According to HSE06, InAsSe (Pbam) has a computed min. direct gap of 1.59 eV, a computed band gap including spin-orbit coupling of 1.54 eV, a calculated density of 5.03 g/cc and an E_hull (compound itself excluded from the hull) of 29 meV atom⁻¹.